monoclinic indium gallium aluminum nitride (In2Ga3Al3N8) [No. 6], biaxially strained by -1% in the (001) plane; mBJ; hole mass (harmonic mean over directions): 0.844 m_e